| Crystal | Symmetry | System | Method | Remark | Diffusion activation energy at constant vacancy concentration [eV] |
|---|---|---|---|---|---|
| hexagonal palladium silicide | P6̄2m | vacancy-mediated migration of Co, occupying the Pd lattice site, associated with a missing Pd atom | RPBE on r²SCAN geometries | the same calculation in r2SCAN missed its lab check; a lower path may be missing | 1.35 |
| tetragonal dititanium nitride | P4₂/mnm | vacancy-mediated migration of Ir, occupying the Ti lattice site, associated with a missing Ti atom | PBEsol on r²SCAN geometries | the same calculation in r2SCAN missed its lab check | 1.83 |